[TASK] WPtNi2Al4 (R3m): near-Fermi-level density of states (DOS, window half-width ≈ 0.2 eV) = 0.482 states/eV per atom
[DFT-PBEsol] Ba3 Mg1 Sr5 (Imm2), +1.5% biaxial strain parallel to (010): near-Fermi-level density of states (DOS, window half-width ≈ 0.2 eV) = 1.090 states/eV per atom, strain energy per atom = 1.139 meV per atom, mean biaxial stress (tension positive) = 0.256 GPa
[rMS-RPBEl] As1 Bi4 Ga1 In4 (R3m), keeping the GaIn4AsSb4 lattice: near-Fermi-level density of states (DOS, window half-width ≈ 0.2 eV) = 0.129 states/eV per atom
[DFT (r2SCAN)] In1 N1 Ti2 (P63/mmc), (0001) in-plane biaxial strain of +3%, no out-of-plane cell relaxation: near-Fermi-level density of states (DOS, window half-width ≈ 0.2 eV) = 0.620 states/eV per atom, strain energy per atom = 21.91 meV per atom, mean biaxial stress (tension positive) = 7.582 GPa
[DFT (r2SCAN)] HfMo2Si2C5 (P3m1): near-Fermi-level density of states (DOS, window half-width ≈ 0.2 eV) = 0.177 states/eV per atom
[WC] Au1 Cu2 Hf3 Zn3 (P-62m): near-Fermi-level density of states (DOS, window half-width ≈ 0.2 eV) = 0.667 states/eV per atom
[MS2] Ta2Mo5 (R-3m): near-Fermi-level density of states (DOS, window half-width ≈ 0.2 eV) = 0.456 states/eV per atom
[SCAN] Bi3 In2 Sb1 (P-6m2), -4.5% uniaxial deformation along [0001] (remark: doubtful: the k-mesh, or the interpolation on it, may be too coarse): near-Fermi-level density of states (DOS, window half-width ≈ 0.2 eV) = 0.458 states/eV per atom
[DFT (r2SCAN)] Au4 Ce1 In2 Y1 (P4/mmm) (remark: doubtful): near-Fermi-level density of states (DOS, window half-width ≈ 0.2 eV) = 0.543 states/eV per atom, largest atomic spin magnetic moment = 0.875 Bohr magnetons
[DFT-PBEsol] Ac1 Au1 O6 Te1 (P312) (remark: doubtful: a missing or small moment may come from starting with too little spin, or none): near-Fermi-level density of states (DOS, window half-width ≈ 0.2 eV) = 0.872 states/eV per atom
[DFT (LDA)] Mn2SiGe (P21), +1.6% biaxial strain in the (001) plane: near-Fermi-level density of states (DOS, window half-width ≈ 0.2 eV) = 0.827 states/eV per atom, spin polarisation in the vicinity of the Fermi level = -30.53 %, largest atomic spin magnetic moment = 1.001 Bohr magnetons
[DFT-PBEsol] Ca1 Pt1 Sb2 (P4/nmm): near-Fermi-level density of states (DOS, window half-width ≈ 0.2 eV) = 0.428 states/eV per atom